Computed values

At the LDA level, a (110) film of PbZrF6 (about 9 Å thick, with Br for the outermost F) shows a valence band maximum below the vacuum level of 7.15 eV.
At the r2SCAN+D3(BJ) level, a sheet of In3GaSe3S (space group Pm) (1 layer) (remark: doubtful) shows a valence band maximum below the vacuum level of 6.13 eV.
At the PBEsol level, the tetragonal AcZnPO(1 0 0) surface (space group P4/nmm, #129) (slab thickness = 6.1 Å) shows a valence band maximum below the vacuum level of 3.77 eV.
According to HSE06, the (100) surface of RaZnPF (space group P4/nmm) (8.3 Å film) has a valence band maximum below the vacuum level of 4.00 eV.
At the HSE12 level, the monoclinic CsBeCl3(1 1 0) surface (space group C2/m, #12) (slab thickness = 7.0 Å) shows a valence band maximum below the vacuum level of 7.62 eV.
According to r2SCAN+D4, the tetragonal Ba2AgSbO6(1 0 0) surface (space group I4/m, #87) (slab thickness = 5.6 Å) has a valence band maximum below the vacuum level of 5.51 eV.
At the r2SCAN level, a thin (100)-oriented layer of KAuBr3 (slab thickness of about 11 Å, indexed in the ordered cell, Br atoms nearest the surface replaced with Cl) shows a valence band maximum below the vacuum level of 5.49 eV.
At the HSE06 level, the tetragonal Ba2TiSe4(1 0 0) surface (space group I4/mmm, #139) (slab thickness = 9.8 Å) shows a valence band maximum below the vacuum level of 4.67 eV.